hybrid DFT (HSE06) gives Sc₆NiPd₂Zn₃ (space group Cmmm, #65) a bulk modulus B_0 of 94 GPa.
DFT-PBEsol predicts that CrFe2Ir9 (space group P-3m1) has a bulk modulus B_0 of 258 GPa.
MACE-MPA-0 (machine-learned potential) gives Cd2Mn3SSe4 (space group R3m) (remark: not the ground state) a bulk modulus B_0 of 44 GPa.
DFT-PBEsol predicts that NiAgGaAl (space group F-43m, #216) has a bulk modulus B_0 of 135 GPa.
PET-MAD-S 1.6 (machine-learned potential) predicts that Ca3Cd2Al (space group P4/mmm) has a bulk modulus B_0 of 35 GPa.
PET-OMAD-S (machine-learned potential) gives PdTe2Se3 (space group Pm) a bulk modulus B_0 of 38 GPa.
DFT-PBEsol predicts that TiCo₄Ga (space group F-43m, #216) has a bulk modulus B_0 of 179 GPa.
DFT-PBEsol gives PbSnSTe (space group P2/m) a bulk modulus B_0 of 53 GPa.
MACE-MPA-0 (machine-learned potential) gives ZrRuFeSn (space group F-43m, #216) a bulk modulus B_0 of 179 GPa.
PET-OMat-S (machine-learned potential) gives Ag2CuSn (space group Pmmm) a bulk modulus B_0 of 80 GPa.
SevenNet-l3i5 (machine-learned potential) gives ordered Sr₀.₅Ca₀.₅ClBr (space group P-1, #2) a bulk modulus B_0 of 19 GPa.
DFT-PBEsol gives ordered Cs₁.₅Li₀.₅Mo₀.₅W₀.₅O₄ (space group P3m1, #156) a bulk modulus B_0 of 20 GPa.
DFT-PBEsol gives TaRh₂Al₃ (space group P4mm, #99) a bulk modulus B_0 of 180 GPa.
DFT-PBEsol gives LiFeF₆ (space group R-3, #148) a bulk modulus B_0 of 16 GPa.
DFT-PBEsol gives Ta₃VC₄ (space group Pm-3m, #221) a bulk modulus B_0 of 336 GPa.
DFT-PBEsol predicts that CaCuBN (space group P4/nmm, #129) has a bulk modulus B_0 of 122 GPa.